compound, space group, case, method, result
Ga4Zn2YCa, "Amm2, no. 38", in the CaYAu2Ga4 lattice, r²SCAN, average distance from each atom to its closest neighbor 2.717 Å; mean first-shell distance at the Zn site 2.908 Å
FeN2, Pnnm, on the lattice of RuN2, PBEsol, average distance from each atom to its closest neighbor 1.556 Å; average of the 6 shortest interatomic distances from the Fe site 2.071 Å
GaSe, "R-3m, no. 166", in the GaS lattice, r²SCAN+D3(BJ), average distance from each atom to its closest neighbor 2.393 Å; average of the 3 shortest interatomic distances from the Se site 2.399 Å
CdTi2, "I4/mmm, no. 139", in the Ti2Zn lattice, r²SCAN, average distance from each atom to its closest neighbor 2.732 Å; average of the 12 shortest interatomic distances from the Cd site 2.878 Å
Y6BiO12, R-3, "-4.5% biaxial strain in the (11-20) plane, other dimensions held", r²SCAN, average distance from each atom to its closest neighbor 2.125 Å; minimum distance from O to its nearest neighbors 2.035 Å; d_max from O to its first coordination shell 2.304 Å
Nb4Ta3, "I4/mmm, no. 139", "biaxially strained by -2.4% in the (001) plane, cell otherwise fixed", r²SCAN, average distance from each atom to its closest neighbor 2.813 Å; minimum distance from Ta to its nearest neighbors 2.816 Å; d_max from Ta to its first coordination shell 2.822 Å
MnBa2H7, "Cm, no. 8", in the Ba2ReH7 lattice, PBEsol, average distance from each atom to its closest neighbor 1.806 Å; average of the 7 shortest interatomic distances from the Mn site 1.632 Å
ZnCuY2P2O2, "P-4m2, no. 115", in the Y2CuZnAs2O2 lattice, r²SCAN, average distance from each atom to its closest neighbor 2.339 Å; average of the 4 shortest interatomic distances from the P site 2.439 Å